Computed values

crystal  space group  case  method  remark  calculated band gap [eV]  observed
InGa3Al4N8  Cm  -  PBEsol0  -  4.03  -
Ga2InN3  P-3m1  -2% uniaxial strain along [11-20]  GGA-PBE  -  0.30  -
cubic SrTiO3  Pm-3m  started as Pmmm  GGA-PBEsol  -  1.81  band gap = 3.2 eV (298 K)
4H-germanium  No. 194  biaxially strained by +3% in the (0001) plane  HSE  doubtful: the step to a band edge, which was taken from another method's bands, may not hold here  0.00  -
GaAl2Sb2As  No. 44  biaxially strained by +1.5% in the (001) plane  PW91  -  0.34  -
Ga2AsBi  R3m  -  r2SCAN+D3(BJ)  -  0.00  -
Sr2PdTeO6  No. 87  fixed Sr2NiTeO6 cell  GGA-PBE  -  0.00  -
HgIn2As2Br2  No. 5  -  GGA-PBEsol  -  1.21  -
WSSe  -  2D form  GGA-PBEsol  -  1.82  -
HfSi7C8  No. 156  fixed GeSi7C8 cell  B3LYP  -  2.44  -
Cs2SiP2  No. 72  -  HSE06@PBE  -  2.08  -
Al3As2Sb  No. 44  biaxially strained by +2% in the (001) plane  HSE06@PBE  -  1.65  -